At the DFT-r2SCAN level, ordered Sc₀.₆Al₀.₂Ga₀.₂N in Imm2 (remark: doubtful: the cell and its end members may not have kept one structure) shows an enthalpy of mixing ΔH_mix from the Immm end members Sc₃Al₂N₅ and Sc₃Ga₂N₅ of 3.860 meV atom⁻¹.